Computed values

HSE06 run on Na2HfS3 [Fddd] finished: width of the voltage window against Na = 1.88 V
r²SCANh run on sodium tetrathiotantalate [P4̄2₁c] (remark: the crystal is unstable) finished: width of the voltage window against Na = 1.01 V